Crystal	System	Functional	Remark	Length of the defect's H-O bond [Å]	H...O separation between the hydrogen of the defect and the closest acceptor it points towards [Å]	d(O–O) at the defect [Å]
monoclinic HfO2	Va_Hf–H_i pair, q = -1, 3-coordinate O site, point group C1	PBEsol at r2SCAN's lattice	the structure may be metastable in r2SCAN; the structure changed as it relaxed	0.986	2.208	1.457